Simulation summary

| compound | system | theory | remark | Fermi level, counted upwards from the conduction band minimum, at which the ion takes two electrons and parts into a neutral O vacancy and a distant ion (charge +1) [eV] |
|---|---|---|---|---|
| F on O's site in amorphous In-Ga-Zn oxide (In:Ga:Zn = 1:2:1) | at an O site originally bonded to Zn at 1.99 Å, In at 2.16 Å, Ga at 2.18 Å, In at 2.23 Å | r2SCAN meta-GGA | a learned potential made the glass; not checked against measurements; one site in one model | 0.49 |
| F on O's site in amorphous In-Ga-Zn oxide (In:Ga:Zn = 2:1:3) | at an O site originally bonded to Ga at 1.87 Å, Zn at 1.97 Å, Zn at 2.02 Å, Zn at 2.20 Å | DD-PBE0 | a learned potential made the glass; not checked against measurements; one site in one model | 0.63 |
| Cl_O defect in a-In-Ga-Zn-O with a cation ratio of In:Ga:Zn = 2:1:1 | in place of an O atom that had three In nearest neighbors at 2.02, 2.06 and 2.12 Å | HSE06 hybrid DFT | a learned potential made the glass; not checked against measurements; one site in one model | 0.33 |
| F on O's site in amorphous In-Ga-Zn oxide (In:Ga:Zn = 1:1:2) | at an O site originally bonded to Ga at 1.90 Å, Zn at 2.08 Å, In at 2.09 Å, Zn at 2.25 Å | r2SCAN meta-GGA | a learned potential made the glass; not checked against measurements; one site in one model; includes a lasting rearrangement of the glass | 0.10 |
| substitutional chlorine impurity (Cl_O) in low-density (5.24 g cm⁻³) amorphous InGaZnO4 | site: O, original bond lengths: O–Zn 2.02 and 2.04 Å, O–In 2.22 and 2.23 Å | DD-PBE0 | a learned potential made the glass; not checked against measurements; one site in one model | 0.12 |
| Cl on O's site in amorphous In-Ga-Zn oxide (In:Ga:Zn = 2:1:2) | at an O site originally bonded to Zn at 1.88 Å, Ga at 2.07 Å, In at 2.16 Å, In at 2.34 Å | DD-PBE0 | a learned potential made the glass; not checked against measurements; one site in one model; includes a lasting rearrangement of the glass | 0.44 |
| F on O's site in amorphous In-Ga oxide (In:Ga = 1:5) | at an O site originally bonded to Ga at 1.85 Å, Ga at 1.85 Å, Ga at 1.89 Å | HISS | a learned potential made the glass; not checked against measurements; one site in one model; includes a lasting rearrangement of the glass | 0.06 |
| F_O in amorphous In-Ga oxide (In:Ga = 3:1) | O site originally coordinated by Ga (1.82 Å) and two In (2.23 and 2.24 Å) | HISS | a learned potential made the glass; not checked against measurements; one site in one model | 0.69 |
| Cl on O's site in amorphous In-Ga-Zn oxide (In:Ga:Zn = 1:3:2) | at an O site originally bonded to Ga at 1.89 Å, Zn at 1.99 Å, Zn at 1.99 Å, Zn at 2.00 Å | HSE06 hybrid DFT | a learned potential made the glass; not checked against measurements; one site in one model; may include the glass's own relaxation; includes a lasting rearrangement of the glass | 0.38 |
| F_O in amorphous In-Zn oxide (In:Zn = 1:5) | site: O, original bond lengths: O–Zn 1.98 and 2.01 Å, O–In 2.16 and 2.23 Å | DD-PBE0 | a learned potential made the glass; not checked against measurements; one site in one model | 0.31 |
| F_O in amorphous In-Ga oxide (In:Ga = 2:1) | site: O, original bond lengths: O–Ga 1.87 and 1.89 Å, O–In 2.41 and 2.47 Å | r2SCAN meta-GGA | a learned potential made the glass; not checked against measurements; one site in one model; includes a lasting rearrangement of the glass | 1.00 |
| F_O defect in a-In-Ga-Zn-O with a cation ratio of In:Ga:Zn = 3:2:1 | where the host O had one 1.97 Å bond to Ga and three bonds to In of 2.12, 2.19 and 2.22 Å | DD-PBE0 | a learned potential made the glass; not checked against measurements; one site in one model | 0.39 |
| Cl_O in amorphous Ga-Zn oxide (Ga:Zn = 5:1) | site: O, original bond lengths: O–Ga 1.90 and 1.92 Å, O–Zn 2.01 and 2.12 Å | DD-PBE0 | a learned potential made the glass; not checked against measurements; one site in one model | -0.81 |
| Cl_O defect in a-In-Ga-Zn-O with a cation ratio of In:Ga:Zn = 5:1:3 | where the host O had one 1.88 Å bond to Ga and three bonds to In of 2.16, 2.18 and 2.23 Å | HSE06 (relaxed in HSE06) | a learned potential made the glass; not checked against measurements; one site in one model | 0.42 |
| Cl_O in amorphous In-Zn oxide (In:Zn = 1:3) | mean across sites | r2SCAN meta-GGA | a learned potential made the glass; not checked against measurements; some of the neutral vacancies are shallow in r2SCAN, and may ionise in a larger cell | 0.96 |
| single Cl-for-O substitution in amorphous-phase Ga2O3 | in place of an O atom that had three Ga nearest neighbors at 1.81, 1.89 and 1.90 Å | HSE06 (relaxed in HSE06) | a learned potential made the glass; not checked against measurements; one site in one model; includes a lasting rearrangement of the glass | -0.37 |